Calculated properties

[PBE+D3(BJ)] monoclinic MoReSe4 in Cm, #8, ultrathin sheet, 2 layers thick: density of states within about 0.2 eV of the Fermi level = 0.426 states/eV per atom
[GGA-PBE] Ag6InSn in Pmm2, neutral Ag vacancy (site 4 of 4), 32-atom cell: density of states within about 0.4 eV of the Fermi level = 0.316 states/eV per atom
[LDA] orthorhombic AuCdSn8 (010) surface in C222, #21, 11.8-Å-thick slab (remark: doubtful): density of states within about 0.2 eV of the Fermi level = 0.428 states/eV per atom
[GGA-PBEsol] CoNiGeSi in Pmc21, (010) surface, 11.6 Å film: mean distance to the nearest neighbour = 2.264 Å, distance between the film's outermost nuclei = 10.34 Å, shortest distance between two atoms = 2.218 Å